{"formula": "Mn₂BaTe₆", "sg": "I4/mmm", "xc": "r²SCAN+rVV10", "mass density [g/cm³]": 5.37, "E_compound − E_competing phases [meV/atom]": 138, "atomization energy per atom [eV atom⁻¹]": 3.30, "DOS at the Fermi level [per eV per atom]": 0.20}
{"formula": "Bi₇TaH₂", "sg": "C2/m", "xc": "DFT (r2SCAN)", "mass density [g/cm³]": 9.25, "E_compound − E_competing phases [meV/atom]": 40, "atomization energy per atom [eV atom⁻¹]": 2.87, "DOS at the Fermi level [per eV per atom]": 0.14}
{"formula": "ZrHf₃O", "sg": "P3m1", "xc": "DFT (PBEsol)", "formation energy [eV atom⁻¹]": -1.01}
{"formula": "W₅O₁₂F₂", "sg": "Cmmm", "xc": "DFT (r2SCAN)", "formation energy [eV atom⁻¹]": -2.28}
{"formula": "TaMg₂N₃", "sg": "C2/m", "xc": "DFT (r2SCAN)", "mass density [g/cm³]": 7.23, "E_compound − E_competing phases [meV/atom]": -205, "atomization energy per atom [eV atom⁻¹]": 5.61}
{"formula": "MoV", "sg": "Fd-3m", "case": "spin-orbit: if heavy", "xc": "linear response in r²SCAN", "λep": 0.39}
{"formula": "Pd₂Si", "sg": "I4/mmm", "xc": "DFT (r2SCAN)", "mass density [g/cm³]": 8.71, "atomization energy per atom [eV atom⁻¹]": 4.91, "DOS at the Fermi level [per eV per atom]": 0.357, "lab value": "Pd2Si (hexagonal, large cell, P-62m): density = 9.46 g/cm³"}
{"formula": "sulvanite-type VCu₃Te₄", "xc": "DFT (r2SCAN)", "modulus of elasticity in shear [GPa]": 21, "E [GPa]": 52}
{"formula": "Sr₃BP₃", "sg": "P6₃/m", "xc": "hybrid DFT (HSE06)", "theoretical band gap Eg [eV]": 1.90}
{"formula": "TiLu₂O₅", "sg": "Cmcm", "xc": "DFT (r2SCAN)", "high-frequency dielectric constant ε∞": 4.16, "frequency of the lowest-lying optic mode at the zone centre [cm-1]": -118, "ω_max(Γ) with LO–TO splitting [cm-1]": 810}
{"formula": "Ga₂AuTe₄", "sg": "R-3m", "xc": "optB86b-vdW", "magnetization M [Bohr magnetons per atom]": 0.00}
{"formula": "WMgSiO₆", "sg": "P312", "xc": "DFT (r2SCAN)", "r2SCAN high-frequency relative permittivity": 4.98}
{"formula": "V₅Se₂S₆", "sg": "C2/m", "xc": "DFT (r2SCAN)", "remark": "without scattering by spins", "aa component of the lattice thermal conductivity tensor at 300 K (BTE with r2SCAN force constants) [W/mK]": 5.65, "lattice contribution to the thermal conductivity along b at 300 K (Boltzmann transport, r2SCAN meta-GGA) [W/mK]": 9.29, "κph ∥ c (300 K, BTE, r2SCAN) [W/mK]": 8.39, "r2SCAN-BTE orientationally averaged lattice thermal conductivity at 300 K in the isotopically pure limit [W/mK]": 8.51, "lattice contribution to the thermal conductivity at 300 K, maximized over direction (Boltzmann equation, r2SCAN functional) [W/mK]": 10.31}
{"formula": "C14 Os₂Pr", "xc": "DFT (r2SCAN)", "mass density [g/cm³]": 15.21, "E_compound − E_competing phases [meV/atom]": 10, "DOS at the Fermi level [per eV per atom]": 0.97}
{"formula": "ZnCu₅Si", "sg": "P4/mmm", "xc": "DFT (r2SCAN)", "RMS Fermi velocity vF,rms [10⁵ m/s]": 10.18, "plasma frequency along the a axis [eV]": 7.84, "plasma frequency along the b axis [eV]": 7.84, "plasma energy along the c direction [eV]": 6.62}
{"formula": "Al2O3", "sg": "C2/m", "xc": "hybrid DFT (HSE06)", "theoretical direct band gap [eV]": 5.81, "lab value": "Al2O3 (α, R-3c): band gap = 8.8 eV (direct)"}